{"formula": "HfO2 with the monoclinic P21/c structure, Al acceptors on 12.5% of the cation sublattice, O-site vacancies (3.12%) providing charge compensation", "case": "stress-free, Hf28Al4O62 SQS supercell, one configuration", "xc": "HSE06 on r2SCAN+rVV10 geometries", "remark": "not checked against measurements", "theoretical E_gap (counting any defect levels) [eV]": 5.55}